DFT results

With r2SCAN+rVV10, we obtain for CF2 on Ge(100)(2×1) with a single SH and a single H on each dimer, the SH groups aligned on one side of the row (coverage 0.78 per nm², intact) (remark: at best metastable, as a reacted form is lower in r2SCAN+rVV10) a shortest nonbonded distance from C of the adsorbed species to S of the substrate surface of 2.85 Å and a largest C-F bond length change, adsorbed minus free molecule of 0.007 Å.

Calculations on a substrate-free MoS2 monolayer with sulfur vacancies on 1/16 of its top-face S sites and adsorbed W(CO)6 (coverage 0.72 per nm², intact) with r2SCAN+rVV10 (remark: at best metastable, as a reacted form is lower in r2SCAN+rVV10) yield a shortest nonbonded distance from C of the adsorbed species to S of the substrate surface of 3.53 Å.